Simulation summary

stannite-type CZGS
functional: r²SCAN
D_calc: 4.40 g/cm^3
E_hull (compound itself excluded from the hull): -1 meV per atom
atomisation energy per atom: 3.67 eV per atom
lab value: density 4.354 g/cm³ (stannite, 300 K, X-ray)

(103)-oriented T′-lanthanum cuprate surface
functional: r²SCAN
work function φ: 4.87 eV

(201)-oriented Ni₂CrO₅B ludwigite surface
functional: r²SCAN+U
remark: may be polar
E_surf: 1.48 J/m2

monoclinic Ni₃Mg₂O₈ [C2/m, No. 12]
functional: HSEsol
formation energy: -1.46 eV per atom

(010)-oriented orthorhombic BaSiN₂ surface [Cmce, No. 64]
functional: r²SCAN+rVV10
EA (semi-local DFT): -1.68 eV
IE (semilocal DFT): 1.72 eV

cubic KTO, neutral O monovacancy (VO)
functional: r²SCAN
M_tot(with vacancy) − M_tot(pristine): 0.00 μB

orthorhombic ZnAuPr [Pnma, No. 62]
functional: r²SCAN+rVV10
rigidity modulus: 22 GPa
Young's modulus of elasticity: 61 GPa

tetragonal Ga₄Rh₅Fe [P4/mmm, No. 123]
functional: r²SCAN
√⟨v_F²⟩: 4.47 10⁵ m/s
plasma frequency along the a axis: 4.01 eV
ωp,b: 4.01 eV
unscreened plasma frequency along c: 1.88 eV

trigonal Mn₂PbF₆ [P-31m, No. 162]
functional: r²SCAN+U
rigidity modulus: 21 GPa
Young's modulus of elasticity: 57 GPa

tetragonal GaV [P4/mmm, No. 123]
functional: r²SCAN
formation energy: -0.30 eV per atom

spinel zinc gallate [Fd-3m, No. 227]
functional: r²SCAN
formation energy: -2.01 eV per atom

(01-13)-oriented δ-Sb₂Te surface
functional: r²SCAN+D4
E_surf: 0.43 J/m2

tetragonal Ta₅K₂O₉ [P4/mmm, No. 123]
functional: r²SCAN
atomic volume: 12.8 Å3/atom

Hf5NiSb3 [P63/mcm], ion: Ni, by: vacancy, directions: 1
functional: r²SCAN (on a learned potential's structures, which DFT didn't relax again where its forces were small, with any size correction from that potential's own relaxations)
remark: here with no correction for the supercell's size
diffusion barrier of nickel vacancies along the easiest route: 0.41 eV

Ba2Fe2O7 [R3m]
functional: r²SCAN
D_calc: 4.74 g/cm^3
E_hull (compound itself excluded from the hull): 377 meV per atom
atomisation energy per atom: 4.71 eV per atom
DOS at EF: 0.30 per eV per atom

tetragonal CTe₂ (carbon ditelluride) [I-42d, No. 122], nonmagnetic calculation
functional: r²SCAN+rVV10
formation energy: 0.95 eV per atom

(112)-oriented tetragonal Al₄Mo₂Tb surface [I4/mmm, No. 139]
functional: r²SCAN
work function φ: 4.03 eV

Cu2CdSiTeSe3 [Cm], (001) surface
functional: r²SCAN+rVV10
remark: may be polar
E_surf: 0.81 J/m2

(112)-oriented tetragonal Ag₇Li surface [P4/mmm, No. 123]
functional: the study of adsorption in HSE06+D4 (starting from r²SCAN's structures)
E_ads of COOH (HSE06+D4): -0.98 eV
E_ads of HCOO (HSE06+D4): -2.28 eV
E_ads(COOH) − E_ads(HCOO) (HSE06+D4): 1.299 eV

tetragonal Ti₁₅Sr₈Ba₈SiO₄₈ [I4mm, No. 107]
functional: r²SCANh
atomic volume: 12.2 Å3/atom

hexagonal TiZrHf₆ [P-6m2, No. 187]
functional: r²SCAN
bulk modulus B0: 108 GPa

FePt15Se16 [Fmm2]
functional: r²SCAN
rigidity modulus: 24 GPa
Young's modulus of elasticity: 66 GPa

tetragonal Al₄Ni₁₅V [P4/mmm, No. 123]
functional: r²SCAN
rigidity modulus: 107 GPa
Young's modulus of elasticity: 274 GPa

monoclinic La₂Sr₂O₅ [C2/c, No. 15]
functional: HSE
calculated band gap: 4.51 eV